{"compound": "KCo4Sb12", "space_group": "Im-3", "method": "r²SCAN+rVV10", "ρ_calc [g/cm³]": 7.61, "ΔE vs. competing phases [meV/atom]": 2, "cohesive energy Ec [eV/atom]": 3.37, "Fermi-level density of states [per eV per atom]": 0.20}
{"compound": "LiLuW2O8", "space_group": "P2/c, monoclinic", "method": "r²SCAN", "ρ_calc [g/cm³]": 7.89, "ΔE vs. competing phases [meV/atom]": -25, "cohesive energy Ec [eV/atom]": 6.45}